r²SCAN+rVV10//rev-vdW-DF2 run on CH3NH(a) → CH2NH(a) + H(a) on the Al-terminated (10-11) face of Ni2Al3 (remark: not checked against measurements) finished: reaction energy for separately adsorbed reactants and products = 0.07 eV
r²SCAN with HSE06 band edges run on YAG (Y3Al5O12) [Ia-3d], Ce on Y's site (remark: less sure for a partly filled d or f shell; the host's gap may be too narrow; not checked against measurements) finished: donor level (0/+) above E_v = 3.46 eV, donor ionization energy (0/+) = 2.79 eV [experiment: Y3Al5O12 (garnet, Ia-3d): defect level above the valence band 2.4 eV (for Ce, deep donor (0/+), Ce3+/Ce4+, Y site, photoconductivity onset)]
r2SCAN run on added W atom in a-Si:H (H content 10 at.%), charge +2, mean over cells' lowest sites (remark: a learned potential made the glass; charge or spin leaves the guest in some cells; an electronic state is unsure) finished: total spin moment of the cell = 0.0 Bohr magnetons
r²SCAN+rVV10 run on supported Bi_2 cluster on SiC(0001) (4H polytype, one terminal H on every top Si site), lowest form found, unreacted with the surface (remark: this method missed its lab check) finished: cluster binding energy per atom with respect to atoms in vacuum (> 0 if bound) = 1.25 eV
harmonic transition-state theory on rev-vdW-DF2 run on CH3CH2OH* dissociation to CH2CH2OH* + H* on O/Mo(110) with 10.7 O atoms/nm², 1.12 nm² cell (remark: this method missed its lab check on clean surfaces' barriers; the layer rearranges into a lower form than its reference; the layer has a lower arrangement that the search missed; the layer rearranges into a higher form than its reference, and a lower one may exist) finished: base-10 logarithm of the per-site reverse rate constant in s⁻¹ at 300 °C and unit coverages = 5.0
r²SCAN molecular dynamics run on AlAs [F-43m], recoiling As atom, bonded to 4 Al, 144-atom cell at 0 K, kicked about 3° off [110], 33° from pointing at a bonded neighbour, on a line that passes 0.2 Å from the As atom 4.0 Å ahead, one trajectory after a recoil of 32.6 eV finished: PKA displacement at t = 6.18 fs = 0.56 angstrom, PKA displacement at t = 8.74 fs = 0.78 angstrom, PKA displacement at t = 12.78 fs = 1.12 angstrom, PKA displacement at t = 18.66 fs = 1.56 angstrom, PKA displacement at t = 26.61 fs = 2.10 angstrom, PKA displacement at t = 40.96 fs = 2.74 angstrom
HISS run on diamond cubic elemental silicon [Fd-3m], B at a substitutional site neighboring Au at a substitutional site, net spin 2 μB at charge 0 and 3 μB at charge -1 (remark: the spin is unsure; the pair isn't bound at some charges) finished: configuration coordinate displacement ΔQ for the 0/-1 transition = 1.42 amu^½ Å, maximum ionic displacement between the 0 and -1 charge states = 0.09 angstrom
ωB97M-V/SMD//B3LYP-D4 run on Ta–O bond cleavage in TaO(OH)2-OTaO(OH)2 (a cluster model of Ta2O5) by HF in aqueous solution, 3 further explicit waters, etchant at 1 mol/L, a path on which the metal first binds the new group (remark: this method missed its lab check; the metal has fewer neighbors than in many solids, so may react far more easily than its film; the metal may hold too few waters; ωB97M-V's barriers on metals are below measured ones; forms with a further bridge, which can be much lower, were left out) finished: overall free-energy barrier ΔG‡ (25 °C, largest climb from the reactants or any earlier minimum) = 73.5 kJ mol⁻¹, log10 of the reaction rate per bond in 1/s from the Eyring equation at 25 °C with 1 M etchant = -0.1
harmonic transition-state theory on rev-vdW-DF2 run on H loss from adsorbed CH3CH(CH3)OH to give CH3C(CH3)OH* and H* on Rh(111) after preadsorption of 1.9 C5H5 per nm², 1.57 nm² cell (remark: this method missed its lab check on clean surfaces' barriers; any barrier to entering the layer is left out; may be too fast, as any rise to the separated fragments isn't counted) finished: log10 γ (reaction probability per gas-phase collision with the surface, no blocking by the layer, 300 °C) = -3.3
PBEsol on rescaled r²SCAN geometries run on OsAl [Pm-3m], free-standing 1.06 nm thick (110) film, 5 atomic layers, 300 K, current along [001] (remark: not checked against measurements) finished: ballistic conductance per unit width at E − E_F = -0.2 eV = 15.2 G₀/nm, ballistic conductance per unit width at E − E_F = -0.1 eV = 15.2 G₀/nm, ballistic conductance per unit width at E − E_F = +0.1 eV = 14.6 G₀/nm, ballistic conductance per unit width at E − E_F = +0.2 eV = 13.4 G₀/nm
r2SCAN run on iridium interstitial in amorphous CaMgSi2O6, charge +3, mean over cells' lowest sites (remark: this method missed its lab check; a learned potential made the glass) finished: d_NN of Ir = 2.04 angstrom
PBEsol on HSE06 geometries run on monoclinic ZrO2 [P21/c], N on O's site next to Sc on Zr's site, charge +1, spin 1/2, on the O site with 3 Zr at a mean 2.09 Å, about C1 symmetry, nucleus: Zr with 7 O at 2.08 to 2.28 Å, 3.14 Å from the atom with the most spin (remark: the isotropic part is numerically unsure by about 3 MHz; the isotropic part lacks core polarization) finished: ⁹¹Zr Fermi contact term A_iso = -15.5 MHz